Sc4NiBi2 (I4/mcm) / DFT-r2SCAN / bulk modulus B 61 GPa
Ba2ZnO3 (C2/c) / DFT-r2SCAN / theoretical density 6.17 g/cm^3 / formation energy ΔE_cp relative to the most competing phases -28 meV/atom / E_coh 4.80 eV atom⁻¹
MgHg2Se3 (Imm2), temperature: 300, mass of: Se, mass: 32.1 / Boltzmann equation in r2SCAN+rVV10, with Se's mass set to 32.1 / wave-like tunneling fraction of the lattice thermal conductivity at 300 K from the Boltzmann transport equation in r2SCAN with the mass of one element altered 17.46 % / four-phonon scattering fraction for heat-carrying modes at 300 K from the Boltzmann transport equation with r2SCAN and an altered atomic mass for one element 38.2 % / phonon mean free path at 50% cumulative lattice thermal conductivity at 300 K (BTE, r2SCAN, one element's mass changed) 6.8 nm / r2SCAN phonon thermal conductivity in the a direction at 300 K from Boltzmann transport theory with one element's mass artificially altered 1.32 W m⁻¹ K⁻¹ / κ_L along b at 300 K (r2SCAN, phonon BTE, modified mass for one element) 0.37 W m⁻¹ K⁻¹ / lattice thermal conductivity along the c axis at 300 K (BTE, r2SCAN, one element's mass modified) 0.51 W m⁻¹ K⁻¹
VPtB (Cmcm) / DFT-r2SCAN / bulk modulus B 260 GPa
YCuOSe (P4/nmm) / DFT-r2SCAN / V/N 16 Å³/atom
DyGa3 (Pm-3m), (221) face / DFT-r2SCAN / work function Φ 3.8 eV
langasite-type Sr3Ga3NbSi2O14 / DFT-HSE06 / formation enthalpy -2.7 eV atom⁻¹
LaMgAl3 (I4mm) / DFT-r2SCAN / theoretical density 3.61 g/cm^3 / formation energy ΔE_cp relative to the most competing phases 100 meV/atom / E_coh 3.57 eV atom⁻¹ / electronic DOS g(E_F) 0.26 per eV per atom
Mg2CdZnS4 (Pmn21) / DFT-r2SCAN / bulk modulus B 64 GPa
ordered Mg0.75Cd0.25S (P-43m) / HSEsol / V/N 23 Å³/atom
TaNbCu2Al2 (Amm2) / DFT-r2SCAN / formation enthalpy -0.3 eV atom⁻¹
olivine-type Ca2GeS4 / r2SCAN+rVV10 / theoretical E_gap 2.9 eV
ordered Hf0.5Ti0.5N (P4/mmm) / phonons alone in r2SCAN, at 300 K / r2SCAN electron mean free path at 300 K 3.0 nm
ScTi2N3 (Immm), spin-orbit: if heavy / DFT-r2SCAN / r2SCAN electron-phonon resistivity at 300 K in the lowest-resistivity direction, including any SOC correction 17.10 uOhm cm / maximum-to-minimum directional resistivity ratio from r2SCAN with any spin-orbit coupling correction 1.30 / phonon-limited electrical resistivity at 77 K from the Ziman formula 1.28 uOhm cm / phonon-limited TCR at 300 K (r2SCAN, including any SOC correction) 0.454 % per K / electron Drude lifetime τ_D at T = 300 K from r2SCAN, with spin–orbit correction if any 6.9 fs / Drude plasma frequency from r2SCAN, SOC-corrected where applicable 6.08 eV
Hf3CAs (Cmcm), (011) surface / DFT-r2SCAN / surface energy σ 2.0 J/m2
Hf2CuGe2 (P4/mbm) / DFT-r2SCAN / formation enthalpy -0.5 eV atom⁻¹